CaMn2F6 [P42/mnm], (110) surface by DFT-r2SCAN => ionization energy 5.4 eV
rhombohedral B2NiO6Sn [No. 148] by r2SCAN+U => volume 9 Å³/atom
SrSc2S4 [Pnma] by r2SCAN, without spin-orbit coupling, over all directions => mean electron effective mass 0.67 m_e
monoclinic Hf5MoN6 [No. 12], dilute Ru impurity by DFT-r2SCAN => heat of solution of Ru 0.66 eV, heat of solution of Ru at saturation 0.69 eV, change of volume by one atom of Ru 3.0 Å³
orthorhombic AgCaO4V [No. 62] by r2SCAN+U => net magnetic moment 0.0 μB/atom
monoclinic CeGa2Ru [No. 11] by DFT-r2SCAN => formation energy -0.7 eV/atom
MnP-type CrP, NM calculation by DFT-r2SCAN => density 5.76 g/cm³, cohesive energy 3.87 eV/atom, states at Fermi level 0.652 per eV per atom; vs expt.: CrP (Pnma): density 5.49 g/cm³ (theoretical density)
CaGeO3 wollastonite [P-1] by DFT-HSE06 => theoretical least direct gap 5.51 eV
GaAlAsP [R3m] by HSE06 with spin-orbit coupling where it matters, at 300 K => density-of-states mass of the holes in HSE06 0.56 mₑ
spinel Na2O4W by r2SCAN+rVV10 => shear modulus 36 GPa, Young's modulus 91 GPa
hexagonal AgSn3Ti5 [No. 193] by r2SCAN+rVV10 => volume 18 Å³/atom
tetragonal CoPt8 [No. 139] by DFT-r2SCAN => net magnetic moment 0.5 μB/atom